First-principles data

Task: estimate the r²SCAN+rVV10 result for Pb₃Te₂Br₂ (C2/m).
Answer: formation energy -0.7 eV per atom

Q: What does DFT-r2SCAN give for Ba₄AlSi₃ (Amm2)?
A: The formation energy is -0.5 eV per atom.

Q: What does DFT-r2SCAN give for Ca₃AlN (Pm3̄m)?
A: The formation energy is -0.6 eV per atom.

Task: estimate the DFT-r2SCAN result for CaLaPt2Sb2 (P-3m1).
Answer: formation energy -1.2 eV per atom

Task: estimate the DFT-PBEsol result for Sr₃Ir₄Ga₄ (I4̄3m).
Answer: formation energy -0.5 eV per atom

Task: estimate the r²SCAN+rVV10 result for BaOs₂Sb₂ (I4/mmm).
Answer: formation energy -0.1 eV per atom

Task: estimate the DFT-r2SCAN result for Al3BS6 (P1).
Answer: formation energy -1.0 eV per atom

Q: What does r²SCAN+rVV10 give for AgPO₃ (P2₁/c)?
A: The formation energy is -1.7 eV per atom.